Simulation summary

B1WC run on ordered OsAl1.5Ga0.5 (No. 5) finished: calculated band gap = 1.21 eV